Calculated properties

the reaction H2* → 2 H* on Mo(110) precovered with 2.7 N(CH3)2 per nm², 1.12 nm² cell by harmonic transition-state theory on optB88-vdW//rev-vdW-DF2 (remark: the same calculation in rev-vdW-DF2 missed its lab check on clean surfaces' barriers) → log₁₀(k_−1/s⁻¹), reverse step, per site with θ = 1 for each reacting adsorbate, T = 300 °C 4.1, log10(reaction probability per collision from the gas) at 300 °C, site blocking by the layer ignored 0.0
reaction RuCp2* + O* → Ru(cyclo[CCHCHCHCH])(Cp)* + OH* on Ru(10-15) by harmonic transition-state theory on rev-vdW-DF2 (remark: this method missed its lab check on barriers) → log₁₀(k_−1/s⁻¹), reverse step, per site with θ = 1 for each reacting adsorbate, T = 300 °C -1.4
SiFI* → SiF* + I* on the Si-terminated tetragonal MoSi2(112) surface by harmonic transition-state theory on RPBE//rev-vdW-DF2 (remark: the surface itself rearranges) → log₁₀(k_−1/s⁻¹), reverse step, per site with θ = 1 for each reacting adsorbate, T = 300 °C 8.6